With HSE06 ΔSCF on r2SCAN+rVV10 geometries, we obtain for a Si atom (bonded to 3 C and N) of intact adsorbed trimethyl(pyrrolidino)silane on dehydrated amorphous SiO₂ with strained, exposed Si sites and 1.4 free OH/nm² (coverage 0.69 × 10¹⁴ cm⁻²) (remark: not checked against measurements; one small patch, and a learned potential made the glass; the surface is metastable, as it has a lower form) a core-level Si 2p3/2 binding-energy shift (relative to Si bonded to N and 3 C in gaseous SiMe3(NC4H8)) of 1.55 eV.